{"formula": "amorphous indium gallium zinc oxide with an atomic ratio of In:Ga:Zn = 2:3:1", "case": "In atom (neighbours O at 2.04, 2.12, 2.16 and 2.49 Å; nearest metal Ga at 3.09 Å; 1.72 Å from the defect) with the most spin in its sphere at an O vacancy (charge +1; the missing O was bonded to 2 In and 1 Ga; nearest metals In at 1.7 Å, Ga at 1.8 Å, In at 2.5 Å, Ga at 2.9 Å and Zn at 3.0 Å)", "xc": "LAK on r2SCAN geometries", "remark": "a learned potential made the glass; this form is never the stable one in HSE06", "spin-up minus spin-down s-electron count in the atomic PAW sphere [electrons]": 0.074, "on-site p spin magnetisation within the PAW radius [electrons]": 0.061, "local d spin magnetization in the PAW sphere [electrons]": 0.005}
{"formula": "amorphous gallium-zinc oxide (5:1 Ga:Zn)", "case": "Ga atom (bonded to 4 O; 2.91 Å from the defect) at an O vacancy (charge +2; the missing O was bonded to 1 Ga and 2 Zn; nearest metals Ga at 2.3 Å, Zn at 2.9 Å, Ga at 2.9 Å, Zn at 2.9 Å and Ga at 3.3 Å)", "xc": "HSE06 on r2SCAN geometries", "remark": "such values missed their lab check; a learned potential made the glass", "NQCC C_Q for Ga-71 [MHz]": 20.7}
{"formula": "amorphous indium-zinc oxide (1:3 In:Zn)", "case": "O atom (bonded to 4 Zn; 3.58 Å from the defect) at interstitial H (charge +1; as a hydroxyl; nearest metals Zn at 2.5 Å, Zn at 2.5 Å, Zn at 2.5 Å, Zn at 2.6 Å and Zn at 2.7 Å)", "xc": "r²SCAN", "remark": "such values missed their lab check; a learned potential made the glass", "nuclear quadrupole coupling constant C_Q of ¹⁷O [MHz]": 2.66, "EFG asymmetry parameter η": 0.80}
{"formula": "splitting of the Si(OH)F-Si bond by HF at a (100)-type edge atom of a water-solvated ten-atom silicon cage with dangling bonds saturated by hydrogen", "case": "3 further explicit waters, etchant at 1 mol/L, associative path", "xc": "ωB97M-V/SMD//B3LYP-D4", "remark": "this method missed its lab check", "electronic energy ΔE of the prereaction complex referenced to the free reactants [kJ mol⁻¹]": -37.3, "TS1 electronic energy relative to infinitely separated reactants (Si-F bond forming, 2 H transfers) [kJ mol⁻¹]": -23.1, "electronic energy of the first intermediate (adduct) relative to the separated reactants [kJ mol⁻¹]": -40.9, "ΔEel(TS2, Si–Si cleavage) vs. separated reactants [kJ mol⁻¹]": -7.3, "E_elec rel. to isolated reactants (2nd intermediate, bond broken, new group on centre) [kJ mol⁻¹]": -11.2, "electronic energy of the third transition state (2 hydrogen transfers) with respect to the isolated reactants [kJ mol⁻¹]": -0.6}